First-principles data

formula	symmetry	theory	result
Ge2Sn5Si	Cmm2	r²SCAN	V/N 31.7 Å³/atom
BaK2HfSe3S	P1	PBEsol	density 4.309 g/cc; ⟨d_NN⟩ 2.710 angstrom; cell parameter a 6.330 angstrom; unit cell dimension b 6.469 angstrom; c lattice constant 7.686 angstrom; K-site bond distance averaged over the first neighbor shell 3.292 angstrom